1T-HfTe2 in P-3m1, shear strain of +3.6% between the [11-20] and [0001] directions / HSE06+D3(BJ) / density of states N(E) averaged over approximately E_F ± 0.2 eV: 0.086 states/eV per atom